{"compound": "gaseous LaCl3(thf)⁻", "system": "doublet, anion of: trichloro(tetrahydrofuran)lanthanum", "method": "ωB97X-D3(BJ)", "smallest lanthanum–chlorine internuclear separation (central atom to ligand) [Å]": 2.682, "longest La(center)–Cl(ligand) distance [Å]": 2.714, "internuclear separation R(La–O) [Å]": 2.653, "smallest Cl–La–Cl valence angle [degrees]": 105, "∠(Cl–La–Cl)_max [degrees]": 121, "minimum Cl-La-O angle [degrees]": 76}